## Ru₃IrS₈ [R3̄, No. 148]
revTPSS results
remark: doubtful: it includes the strain energy of another functional's geometry
energy relative to the composition-weighted average of IrS₂ and RuS₂ in their Pa3̄ forms: -1.845 meV per atom